compound, system, theory, zero-point energy correction [eV], harmonic wavenumber of the lowest-frequency vibration [1/cm], max. harmonic vib. freq. [1/cm]
gaseous AsF5, name: arsenic pentafluoride, ωB97X-D3(BJ), 0.371, 129, 815